First-principles data

Task: estimate the DFT-LDA result for polar orthorhombic (Pca21) Hf0.5Zr0.5O2 with Sr on 3.12% of the cation sites, compensating vacancies on 1.56% of the O sites and uncompensated vacancies on 3.12% of the O sites (stress-free, one quasi-random Zr16Hf15SrO61 cell, single domain, axis 1 the long one and 3 along the polarization as counted from fluorite) (remark: not checked against measurements).
Answer: elastic constant C11 382 GPa, elastic constant C22 379 GPa, elastic constant C33 361 GPa, elastic constant C23 133 GPa, elastic constant C13 132 GPa and elastic constant C12 160 GPa